| Compound | Space group | Theory | ΔE_f [eV atom⁻¹] | observed |
|---|---|---|---|---|
| In2MgS4 | P3m1 | r2SCAN | -0.96 | - |
| CuLaCa2 | Pnma | PBE | -0.03 | - |
| Th2TeI2 | R-3m | r²SCAN+rVV10 | -1.20 | - |
| P3N3Br6Cl2 | Cm | r²SCAN+D4 | -0.40 | - |
| c-ZrO2 | - | r²SCAN+rVV10 | -3.76 | ZrO2 (phase not stated): formation enthalpy = -1097 kJ/mol (298 K) |
| ZnAgPd2 | P4/mmm | r2SCAN | -0.38 | - |
| NaPaAs2O8 | C2/m | r2SCAN | -2.15 | - |
| ZrSc2Cl4 | P21/m | r2SCAN | -1.89 | - |
| InPd2Ca | Fm-3m | PBE | -0.65 | - |
| DyLiS2 | P63mc | r2SCAN | -2.10 | - |
| Ni2Co15Ca2 | R-3m | PBE | 0.03 | - |
| VCuBr4 | P-1 | r²SCAN+U+rVV10 | -0.80 | - |
| Tl4RbBr5 | R-3m | r²SCAN+rVV10 | -1.16 | - |
| NaCu6As2Se | Cm | r2SCAN | -0.15 | - |
| CsLuS2O8 | P-3m1 | r2SCAN | -2.24 | - |
| Mn4Rh2PdAu | Immm | r2SCAN | -0.46 | - |